First-principles data

Calculations on a Ga atom (neighbours O at 1.78, 1.81 and 1.83 Å; nearest metal In at 2.95 Å; 3.72 Å from the defect) at an O vacancy holding one H (charge 0; as H on metal; the missing O was bonded to 1 In, 1 Ga and 1 Zn; nearest metals Zn at 1.9 Å, In at 2.2 Å, Ga at 2.9 Å, Zn at 3.3 Å and Zn at 3.7 Å) in amorphous InGaZnO_x (In/Ga/Zn molar ratio 1/3/2) with LAK on r2SCAN geometries (remark: a learned potential made the glass; this form is never the stable one in HSE06) yield a local s spin magnetization inside the PAW sphere of 0.029 electrons, an atomic p spin population (PAW sphere) of 0.065 electrons and a d spin density integrated over the atom's PAW sphere of 0.017 electrons.
With LAK on r2SCAN geometries, we obtain for an In atom (neighbours O at 2.07, 2.10, 2.12, 2.15 and 2.29 Å; nearest metal In at 3.21 Å; 3.31 Å from the defect) at an O vacancy holding one H (charge 0; as H on metal; the missing O was bonded to 2 In, 1 Ga and 1 Zn; nearest metals In at 2.0 Å, In at 2.0 Å, In at 2.6 Å, In at 3.3 Å and Ga at 3.5 Å) in amorphous InGaZnO_x (In/Ga/Zn molar ratio 5/1/3) (remark: a learned potential made the glass; the structure isn't a minimum in HSE06; it may ionize in a larger cell; this form is never the stable one in HSE06) a local s spin magnetization inside the PAW sphere of 0.005 electrons, an atomic p spin population (PAW sphere) of 0.000 electrons and a d spin density integrated over the atom's PAW sphere of 0.000 electrons.
With HSE06 on r2SCAN geometries, we obtain for an H atom (neighbours Zn at 1.82 Å (which has 4 O), Zn at 1.84 Å (4 O); nearest O at 2.49 and 2.49 Å) with the most spin in its sphere at interstitial H (charge 0; as H on metal; nearest metals Zn at 1.8 Å, Zn at 1.8 Å, Zn at 2.7 Å, Zn at 2.9 Å and Zn at 2.9 Å) in amorphous gallium zinc oxide with an atomic Ga:Zn ratio of 1:5 (remark: a learned potential made the glass; this form is never the stable one in HSE06) a local s spin magnetization inside the PAW sphere of 0.219 electrons.
Calculations on an In atom (neighbours O at 2.08, 2.12, 2.16, 2.17 and 2.22 Å; nearest metal In at 3.13 Å; 6.92 Å from the defect) at an O vacancy (charge +1; the missing O was bonded to 2 In and 2 Zn; nearest metals Zn at 2.1 Å, Zn at 2.2 Å, In at 2.3 Å, In at 2.6 Å and Zn at 3.3 Å) in amorphous In-Zn oxide (In:Zn = 1:2) with DFT-r2SCAN (remark: a learned potential made the glass; it may ionize in a larger cell; this form is never the stable one in HSE06) yield a local s spin magnetization inside the PAW sphere of 0.006 electrons, an atomic p spin population (PAW sphere) of 0.003 electrons and a d spin density integrated over the atom's PAW sphere of 0.001 electrons.
With DFT-r2SCAN, we obtain for an In atom (neighbours O at 2.07, 2.14, 2.19, 2.23, 2.25 and 2.51 Å; nearest metal Ga at 2.98 Å; 4.07 Å from the defect) at an O vacancy (charge +1; the missing O was bonded to 1 In and 2 Ga; nearest metals Ga at 1.7 Å, Ga at 2.0 Å, In at 2.3 Å, In at 3.5 Å and In at 3.5 Å) in amorphous indium gallium oxide with an atomic In:Ga ratio of 1:1 (remark: a learned potential made the glass; this form is never the stable one in HSE06) a local s spin magnetization inside the PAW sphere of 0.004 electrons, an atomic p spin population (PAW sphere) of 0.002 electrons and a d spin density integrated over the atom's PAW sphere of 0.001 electrons.
Calculations on a Zn atom (neighbours O at 1.96, 1.99, 2.04 and 2.11 Å; nearest metal Ga at 2.96 Å; 4.58 Å from the defect) at an O vacancy (charge +1; the missing O was bonded to 1 In and 2 Ga; nearest metals Ga at 1.8 Å, Ga at 2.3 Å, In at 3.3 Å, In at 3.3 Å and Ga at 3.5 Å) in amorphous InGaZnO_x (In/Ga/Zn molar ratio 1/2/1) with DFT-r2SCAN (remark: a learned potential made the glass; this form is never the stable one in HSE06) yield a local s spin magnetization inside the PAW sphere of 0.002 electrons, an atomic p spin population (PAW sphere) of 0.001 electrons and a d spin density integrated over the atom's PAW sphere of 0.001 electrons.
Calculations on an In atom (neighbours O at 2.08, 2.12, 2.15, 2.15, 2.30 and 2.40 Å; nearest metal In at 3.16 Å; 4.42 Å from the defect) at an O vacancy (charge +1; the missing O was bonded to 2 Ga and 3 Zn; nearest metals Ga at 1.6 Å, Zn at 2.3 Å, Zn at 2.4 Å, Ga at 2.4 Å and Zn at 2.4 Å) in reduced-density amorphous InGaZnO<sub>4</sub> (ρ = 5.53 g cm⁻³) with LAK on r2SCAN geometries (remark: a learned potential made the glass; this form is never the stable one in HSE06) yield a local s spin magnetization inside the PAW sphere of 0.002 electrons, an atomic p spin population (PAW sphere) of 0.002 electrons and a d spin density integrated over the atom's PAW sphere of 0.001 electrons.
Calculations on an O atom (neighbours Ga at 1.90 Å (which has 4 O), Zn at 1.99 Å (4 O), Zn at 2.00 Å (4 O), Zn at 2.04 Å (3 O); 3.24 Å from the defect) at an O vacancy holding one H (charge 0; as H on metal; the missing O was bonded to 1 Ga and 2 Zn; nearest metals Ga at 1.6 Å, Zn at 1.7 Å, Zn at 2.3 Å, Ga at 3.2 Å and Ga at 3.4 Å) in amorphous Ga-Zn oxide (Ga:Zn = 1:1) with LAK on r2SCAN geometries (remark: a learned potential made the glass; this form is never the stable one in HSE06) yield a local s spin magnetization inside the PAW sphere of 0.003 electrons and an atomic p spin population (PAW sphere) of 0.043 electrons.
With DFT-r2SCAN, we obtain for an H atom (neighbours Zn at 1.71 Å (which has 4 O), In at 2.09 Å (5 O); nearest O at 2.23 and 2.47 Å) with the most spin in its sphere at interstitial H (charge 0; as H on metal; nearest metals Zn at 1.7 Å, In at 2.1 Å, Zn at 2.4 Å, Zn at 2.9 Å and In at 3.0 Å) in amorphous In-Zn oxide (In:Zn = 1:1) (remark: a learned potential made the glass; the structure isn't a minimum in HSE06; this form is never the stable one in HSE06) a local s spin magnetization inside the PAW sphere of 0.191 electrons.
Calculations on a Zn atom (neighbours O at 1.94, 2.04, 2.06 and 2.16 Å; nearest metal Ga at 3.02 Å; 4.23 Å from the defect) at an O vacancy (charge +1; the missing O was bonded to 1 Ga and 2 Zn; nearest metals Ga at 1.6 Å, Zn at 1.7 Å, Zn at 2.6 Å, Ga at 3.0 Å and Zn at 3.7 Å) in amorphous InGaZnO_x (In/Ga/Zn molar ratio 1/3/6) with DFT-r2SCAN (remark: a learned potential made the glass; this form is never the stable one in HSE06) yield a local s spin magnetization inside the PAW sphere of 0.001 electrons, an atomic p spin population (PAW sphere) of 0.000 electrons and a d spin density integrated over the atom's PAW sphere of 0.003 electrons.
With HSE06 on r2SCAN geometries, we obtain for a Ga atom (neighbours O at 1.81, 1.83, 1.85 and 1.86 Å; nearest metal Zn at 2.83 Å; 2.97 Å from the defect) at interstitial H (charge 0; as H on metal; nearest metals Zn at 1.9 Å, Ga at 2.2 Å, Ga at 2.8 Å, Ga at 2.9 Å and Ga at 3.0 Å) in amorphous Ga-Zn oxide (Ga:Zn = 5:1) (remark: a learned potential made the glass; this form is never the stable one in HSE06) a local s spin magnetization inside the PAW sphere of -0.001 electrons, an atomic p spin population (PAW sphere) of -0.001 electrons and a d spin density integrated over the atom's PAW sphere of 0.000 electrons.
With HSE06 on r2SCAN geometries, we obtain for an In atom (neighbours O at 2.09, 2.14, 2.20, 2.21 and 2.41 Å; nearest metal Zn at 3.12 Å; 2.09 Å from the defect) at an O vacancy (charge +1; the missing O was bonded to 2 In and 2 Zn; nearest metals Zn at 1.8 Å, In at 2.1 Å, Zn at 2.2 Å, In at 2.9 Å and Zn at 3.0 Å) in amorphous indium zinc oxide with an atomic In:Zn ratio of 1:3 (remark: a learned potential made the glass; it may ionize in a larger cell; this form is never the stable one in HSE06) a local s spin magnetization inside the PAW sphere of 0.047 electrons, an atomic p spin population (PAW sphere) of 0.032 electrons and a d spin density integrated over the atom's PAW sphere of 0.009 electrons.
Calculations on a Ga atom (neighbours O at 1.86, 1.87, 1.88 and 1.89 Å; nearest metal Ga at 3.12 Å; 2.38 Å from the defect) at interstitial H (charge 0; as unbonded H; nearest metals Ga at 2.4 Å, Ga at 2.7 Å, Ga at 2.8 Å, Ga at 2.9 Å and Ga at 3.0 Å) in a-Ga<sub>2</sub>O<sub>3</sub> with HSE06 on r2SCAN geometries (remark: a learned potential made the glass; this form is never the stable one in HSE06) yield a local s spin magnetization inside the PAW sphere of -0.003 electrons, an atomic p spin population (PAW sphere) of -0.002 electrons and a d spin density integrated over the atom's PAW sphere of 0.004 electrons.
Calculations on a Ga atom (neighbours O at 1.80, 1.82, 1.88 and 1.89 Å; nearest metal Ga at 2.98 Å; 4.26 Å from the defect) at an O vacancy (charge +1; the missing O was bonded to 3 Ga; nearest metals Ga at 1.6 Å, Ga at 1.9 Å, Ga at 2.2 Å, Zn at 3.4 Å and Ga at 3.5 Å) in amorphous gallium zinc oxide with an atomic Ga:Zn ratio of 2:1 with DFT-r2SCAN (remark: a learned potential made the glass; this form is never the stable one in HSE06) yield a local s spin magnetization inside the PAW sphere of 0.001 electrons, an atomic p spin population (PAW sphere) of 0.002 electrons and a d spin density integrated over the atom's PAW sphere of 0.001 electrons.
With LAK on r2SCAN geometries, we obtain for a Ga atom (neighbours O at 1.79, 1.81 and 1.83 Å; nearest metal Zn at 3.04 Å; 1.88 Å from the defect) at an O vacancy (charge +1; the missing O was bonded to 1 Ga and 2 Zn; nearest metals Zn at 1.7 Å, Ga at 1.9 Å, Zn at 2.5 Å, Zn at 3.4 Å and Zn at 3.4 Å) in amorphous Ga-Zn oxide (Ga:Zn = 1:2) (remark: a learned potential made the glass; this form is never the stable one in HSE06) a local s spin magnetization inside the PAW sphere of 0.027 electrons, an atomic p spin population (PAW sphere) of 0.062 electrons and a d spin density integrated over the atom's PAW sphere of 0.012 electrons.
Calculations on a Zn atom (neighbours O at 1.84, 1.91 and 2.01 Å; nearest metal Zn at 2.90 Å; 1.96 Å from the defect) at an O vacancy (charge +1; the missing O was bonded to 2 In and 2 Zn; nearest metals Zn at 2.0 Å, In at 2.1 Å, In at 2.3 Å, Zn at 2.4 Å and In at 3.2 Å) in amorphous InGaZnO_x (In/Ga/Zn molar ratio 1/1/2) with DFT-r2SCAN (remark: a learned potential made the glass; this form is never the stable one in HSE06) yield a local s spin magnetization inside the PAW sphere of 0.006 electrons, an atomic p spin population (PAW sphere) of 0.018 electrons and a d spin density integrated over the atom's PAW sphere of 0.017 electrons.